Computed values

HSE06 (relaxed in HSE06) run on an O vacancy holding one H in amorphous In-Nb oxide (In:Nb = 5:1), mean over sites, Fermi level at the conduction band minimum, against ½O2 and ½H2 (remark: a learned potential made the glass; not checked against measurements; single trapped electrons weren't searched, and may be lower in hybrids) finished: E^f (q = +1) = 3.07 eV
r2SCAN run on orthorhombic Pca2₁ Hf0.5Zr0.5O2, epitaxially strained to the (101) plane of the polar phase at +3% biaxial strain, in its own lowest-energy orientation, single Hf16Zr16O64 SQS (remark: not checked against measurements) finished: energy above the polar Pca2_1 film = 0.0 meV per formula unit
r2SCAN run on tetragonal NbAl3 (space group I4/mmm), Sb dissolved, rich limits from the elemental reference phases or the onset of spontaneous vacancy formation, neglecting secondary compound phases (remark: this method missed its lab check) finished: activation energy for Al-vacancy-mediated diffusion at equilibrium under Nb-rich conditions, referenced to the most stable site = 2.18 eV, activation energy for Al-vacancy-mediated diffusion at equilibrium under Al-rich conditions, referenced to the most stable site = 2.83 eV
DD-r²SCAN run on diamond-cubic Ge (space group Fd-3m), vacancy of Ge next to a vacancy of Ge, in its lowest form at each charge (remark: the spin is unsure) finished: V_rel (q = -3, EF = VBM) = -27.1 Å3, relaxation volume of the defect with charge -3, electron chemical potential at the CBM = -50.4 Å3, minimum dE_f/dε over defect orientations for biaxial tensile strain in the (001) plane, q = -3, EF at the VBM = 145 meV/%, largest (most positive) strain derivative of the formation energy among defect orientations, (001) biaxial tension, charge state -3, Fermi level at the valence band maximum = 199 meV/%, lowest slope of formation energy vs. tensile strain among defect orientations, uniaxial stress along [110], charge -3, Fermi level at the valence band maximum = 54 meV/%, formation energy change per unit tensile strain under [110] uniaxial stress, highest value over orientations, q = -3, EF at the valence band maximum = 141 meV/%
r²SCAN+rVV10 on rev-vdW-DF2 geometries run on bare Pt(111) surface, ordered monolayer of the phosphonic acid C18H39O3P (R-PO(OH)2 → RPO3* + H2, R = octadecyl), areal density 4.28 nm⁻², 2-molecule supercell (remark: not checked against measurements) finished: per-molecule reaction energy ΔEr (from the uncoated surface and gaseous reactant, ΔEr < 0 favorable) = -1.56 eV, work function of the unfunctionalized surface = 5.84 eV
PBEsol on HSE06 geometries run on rutile TiO2 (space group P42/mnm), Co_Ti, charge 0, spin 1/2, about C1 symmetry, nucleus: Ti with 6 O at 1.88 to 2.01 Å, 3.5 Å from the atom with the most spin (remark: hardly checked against measurements for such a metal; a lower, rearranged state exists) finished: ⁴⁷Ti isotropic hyperfine coupling constant = 0.73 MHz, axial component of the ⁴⁷Ti hyperfine tensor, (A∥ − a_iso)/2 = -0.03 MHz
r2SCAN run on h-BN, Be_B-O_N, at the measured lattice, charge 0, atom: O with 2 B at 1.44 Å and 1 Be at 1.58 Å, part of the defect finished: ground-state q_Bader(O) = -1.65 e
RPBE on r²SCAN geometries run on RuSi (space group Pm-3m), Mo on Si's site (remark: not checked against measurements) finished: solution energy of Mo relative to bulk Mo and bulk Si = 2.51 eV